First-principles data

Crystal  Symmetry  Case  Theory  Remark  Isotropic ¹⁷⁷Hf hyperfine coupling a [MHz]  Axial ¹⁷⁷Hf hyperfine coupling b (A∥ = a + 2b) [MHz]
HfO2 (hafnium oxide)  Pca21, no. 29  La_Hf–H_i, charge -1, spin 1/2, about C1 symmetry, nucleus: Hf with 7 O at 2.02 to 2.26 Å, 4.28 Å from the atom with the most spin  HSE06  this charge is never the stable one; the electron may be partly the host's own; the isotropic part lacks core polarization  18.6  1.15